Calculations on Cu6Ni in C2/m (-0.75% [010] uniaxial strain) with MEAM (force field) yield a strain energy of 0.335 meV per atom and a σ (uniaxial, tension positive) of -1.250 GPa. Calculations on Mo3WNb3 in Fmm2 (-0.75% [010] uniaxial strain) with PBEsol yield a mean atomic volume of 16.2 Å³ per atom. With BEEF-vdW, we obtain for Sc6Mg2O in Fm-3m (biaxially strained by -3.6% in the (001) plane) a mean atomic volume of 20.1 Å³ per atom. Calculations on AgYS2 in R3m with TASK yield a lowest photon energy hν with α ≥ 10 μm⁻¹ of 3.582 eV, a R at 589 nm of 17.35 %, a refractive index at 589 nm of 2.428, an extinction coefficient k at 589 nm of 0.000, a refractive index at 193 nm of 2.586 and an extinction coefficient k at 193 nm of 1.178. Calculations on ZrAs2O6F2 in P-3m1 with r2SCAN+D3(BJ) yield a formation energy of -2.23 eV atom⁻¹. With HSE06, we obtain for Co9CuSn2 in P-3m1 a calculated E_gap of 0.00 eV. With BLYP, we obtain for AlFe3Mg2 in R-3m (remark: doubtful: it includes the strain energy of another functional's geometry) a formation energy of -0.06 eV atom⁻¹. With LDA, we obtain for CaSb2O6 in P4/mmm (remark: doubtful: it includes the strain energy of another functional's geometry) a formation energy of -1.84 eV atom⁻¹. Calculations on Sr12Si3GeO4 in Pm with CAM-B3LYP yield a calculated E_gap of 3.15 eV. With r2SCAN+D3(BJ), we obtain for TaW2ReS8 in Cm (+1% uniaxial strain along [001]) a calculated E_gap of 0.00 eV. Calculations on In2CaSiO6 in Cc (biaxially strained by -1.2% in the (001) plane) with HSE06 yield a calculated E_gap of 3.86 eV. With PET-MAD-S 1.6 (machine-learned potential), we obtain for Cs2GeCl2At2 in I4/mmm a G_Hill of 5.83 GPa, an isotropic Young's modulus in the Voigt–Reuss–Hill (VRH) scheme of 15.36 GPa, an elastic modulus C11 of 27.85 GPa, an elastic modulus C12 of 13.67 GPa, an elastic modulus C13 of 4.10 GPa and an elastic modulus C33 of 28.39 GPa.